Within MS2, GaCuMg2S4 [I-42m] is found to have an atomic volume of 20.7 Å^3/atom.
ordered GaP0.5As0.375Sb0.125 [P3m1] was studied in PET-MAD-S 1.6+D3(BJ) (machine-learned potential), where its atomic volume equals 21.8 Å^3/atom.